## elementary diffusion step of antimony along an O-Si⁴⁺-O linkage in amorphous SiO₂ (structure C, around site 60, Si-O-Si bridging angles 131° and 129°)
HSE06 (CP2K, on relaxed structures) results
reaction energy of the hop: 0.521 eV
E_mig: 1.90 eV

## Al_Si at the a-Ti₀.₅₀(Si,Ge)0.50/Si₀.₅Ge₀.₅ contact (sample 2, plane 5, site 1, neighbours: 2 Ge, 2 Si)
a tunnelling model on r2SCAN (VASP, relaxed, k points: 4) results
log10(contact resistivity in ohm-cm²): -9.40

## (101̄3) GB in Ru (configuration 2) with S substituting for Ru at the compressed site
r2SCAN (VASP, on a learned potential's structure, coarse mesh) results
segregation energy per defect: -1.85 eV
specific grain-boundary energy: -0.15 J/m²

## a Σ5(210) grain boundary in Cu with S in hole 1
PET-MAD (a learned potential, grain ang: 16, relaxed ang: 11) results
segregation energy per defect: -1.02 eV
specific grain-boundary energy: -0.16 J/m²
excess volume: 1.26 angstrom

## O2 on a monolayer of Re on Ir(111) at -3.5% strain, with oxygen at 1/2 ML
the mean of r2SCAN and BEEF-vdW results
barrier to O₂ dissociation: 0.20 eV
adsorption energy of dissociatively adsorbed O₂: -5.55 eV
surface work function (WF) before interaction with the incident O₂: 6.00 eV

## platinum jump along Si(IV)-O-Si(IV) in amorphous SiO₂ model A (across bridge 12, Si-O-Si bond angle of 129°)
DFT-HSE06 results
reaction energy of the hop: 0.262 eV
E_mig: 0.87 eV

## O2 on Zr(0001), with oxygen at 3/8 ML, away from the pair
the mean of r2SCAN and BEEF-vdW results
barrier to O₂ dissociation: 0.00 eV
adsorption energy of dissociatively adsorbed O₂: -11.4 eV
surface work function (WF) before interaction with the incident O₂: 4.13 eV

## Σ3(111) grain boundary in Mo with S in hole 1 and S in hole 3 and its roomy atom taken out
PET-MAD (a learned potential) results
segregation energy per defect: -2.18 eV
specific grain-boundary energy: -1.81 J/m²
excess volume: 2.06 angstrom

## silicon moving by the Si(0)-Si(3+)-O route at the boundary of SiO₂ with (110)-oriented silicon (entry 76 of model C, Si-Si length 2.32 Å, Si-O-Si angle 157 deg) at a strain of -5.0%
PET-MAD (a learned potential) results
energy of formation relative to the atom in the silicon crystal: 3.63 eV
E_mig: 0.831 eV

## substitutional Se on Si site 10 (7 Ti and 2 Si neighbors) in the film of the amorphous Ti₀.₅₀Si₀.₅₀/Si contact (sample 21)
r2SCAN (VASP, relaxed) results
segregation energy relative to the bulk: -1.42 eV
electron barrier height shift: 0.0244 eV
dopant-induced volume change: 6.42 Å^3

## a Σ3(112) grain boundary in Mo with O in hole 1 and S in hole 2 and C in hole 3, in a 3-fold cell
LDA (CP2K, on a learned potential's structure) results
GB resistance-area product (RA): 1.216 fΩ m²

## germanium contacted by amorphous Ti₀.₅₀Ge₀.₅₀ (sample 4) with In in place of Ge at site 3 of plane 1 (4 neighboring Ge atoms)
DFT-r2SCAN results
dopant-induced volume change: 6.89 Å^3
energy left over after taking out the dopant atom: 0.00050 eV
magnitude of the residual volume change after removing the dopant: 0.10 Å^3

## boron interstitial at site 1, 1-fold coordinated by titanium, in an amorphous Ti₀.₅₀(Si,Ge)0.50 contact layer on Si₀.₅Ge₀.₅ (sample 13)
PET-MAD (a learned potential, unrelaxed) results
segregation energy relative to the bulk: 1.25 eV

## insertion of Al(SiH₃) into the H₃Si–SiH₃ bond
OrbMol (a learned potential, on PBE0 structures) results
activation barrier for insertion: 88.64 kJ/mol
singlet-to-triplet excitation energy of the inserting species: 124.12 kJ/mol

## O/Re(0001) after exposure to 1000 L of O₂ at 250 K
kinetic Monte Carlo on the mean of r2SCAN and BEEF-vdW results
remark: a saddle wasn't confirmed
O adatom coverage: 0.78 ML

## O₂ on the bare Au(111) surface strained by +4%
PET-MAD (a learned potential) results
barrier to O₂ dissociation: 0.00 eV
adsorption energy of dissociatively adsorbed O₂: -2.19 eV

## (101̄1) grain boundary in Ru with O substituted at the large-volume site (2× supercell)
r2SCAN (CP2K, on a learned potential's structure) results
GB resistance-area product (RA): 0.6251 fΩ m²

## P_Si at the a-Ti₀.₅₀(Si,Ge)0.50/Si₀.₅Ge₀.₅ contact (sample 12, plane 3, site 2, neighbours: 2 Ge, 2 Si)
a tunnelling model on r2SCAN (our DFT code, unrelaxed) results
log10(contact resistivity in ohm-cm²): -9.46

## S hopping along Si⁴⁺-CH2(for O)-Al(for Si⁴⁺) in amorphous SiO2, model B (across 1: Si-O-Si 114°) at -2.1% strain with charge -1
PET-MAD (a learned potential) results
reaction energy of the hop: -0.159 eV
E_mig: 1.88 eV

## Ge hopping along Si⁰-Si¹⁺-O at a Si(110)/SiO2 interface, model G (entry 50: Si-Si 2.38 Å, Si-O-Si 150°) at -4.0% strain
PET-MAD (a learned potential) results
energy of formation relative to the atom in the silicon crystal: 3.60 eV
reaction energy of the hop: -0.826 eV

## S for Si in the film (site 2, with 5 Ti and 1 Si as neighbours) at a contact of amorphous Ti0.50Si0.50 on Si, wide sample 8
a tunnelling model on r2SCAN (VASP, relaxed, force limit: 0.01) results
log10(contact resistivity in ohm-cm²): -9.11

## Ga hopping along Si²⁺-Si²⁺-O at a Si(110)/SiO2 interface, model A (entry 42: Si-Si 2.34 Å, Si-O-Si 145°) at -1.2% strain
PET-MAD (a learned potential) results
reaction energy of the hop: -0.563 eV
E_mig: 0.585 eV

## O₂ on a clean Rh monolayer on Nb(110)
PET-MAD (a learned potential) results
barrier to O₂ dissociation: 0.00 eV
adsorption energy of dissociatively adsorbed O₂: -6.23 eV

## C in a void of the film (site 1, with 1 Ti as neighbours) at a contact of amorphous Ti0.50(Si,Ge)0.50 on Si0.5Ge0.5, wide sample 9
a tunnelling model on r2SCAN (VASP, relaxed) results
log10(contact resistivity in ohm-cm²): -8.93

## silicon contacted by amorphous Ti₀.₅₀Si₀.₅₀ (sample 3) with B in place of Si at site 1 of plane 5 (4 neighboring Si atoms)
r2SCAN (VASP, relaxed) results
segregation energy relative to the bulk: -0.697 eV
electron barrier height shift: 0.937 eV
dopant-induced volume change: -11.2 Å^3

## Σ3(112) Cu grain boundary co-doped with H at interstitial position 1 and Si on the small-volume Cu site
r2SCAN (our DFT code, relaxing) results
segregation energy per defect: 0.0336 eV
specific grain-boundary energy: 0.742 J/m²
excess volume: 1.13 angstrom
GB resistance-area product (RA): 0.5131 fΩ m²

## B hopping along Si²⁺-O-Ge(for Si³⁺) at a Si(001)/SiO2 interface, model B (across 19: Si-O-Si 148°) at -1.2% strain
PET-MAD (a learned potential) results
energy of formation relative to the atom in the silicon crystal: 2.35 eV
reaction energy of the hop: -0.278 eV

## C for Si in plane 4 (site 1, with 4 Si as neighbours) at a contact of amorphous Ti0.50Si0.50 on Si, wide sample 5
DFT-r2SCAN results
dopant-induced volume change: -15.5 Å^3
energy left over after taking out the dopant atom: -0.00068 eV
magnitude of the residual volume change after removing the dopant: 0.25 Å^3

## O hopping along Si⁰-Si³⁺-BH(for O) at a Si(111)/SiO2 interface, model E (entry 50: Si-Si 2.34 Å, Si-O-Si 136°) at -1.5% strain with charge +1
r2SCAN (VASP, relaxed, test path: True) results
reaction energy of the hop: -0.808 eV
E_mig: 1.95 eV

## S diffusion along the Si²⁺-O-Ge path with Ge on the Si⁴⁺ site in Si(001)/SiO₂ interface model A (across 15, Si-O-Si bond angle 142°)
PET-MAD (a learned potential, repeats: 2x2x1) results
energy of formation relative to the atom in the silicon crystal: 1.64 eV
reaction energy of the hop: -0.179 eV

## Σ = 11 (332) boundary in rhodium
LDA (SIESTA, unrelaxed, basis: double-ζ polarised, mesh ang: 28, transmission mesh ang: 130) results
GB resistance-area product (RA): 0.3192 fΩ m²

## P diffusion along the Si²⁺-O-Si³⁺ bridge (no. 18, bond angle 138°) in model C of the Si(110)/SiO₂ interface
PET-MAD (a learned potential) results
energy of formation relative to the atom in the silicon crystal: 3.77 eV
reaction energy of the hop: 0.599 eV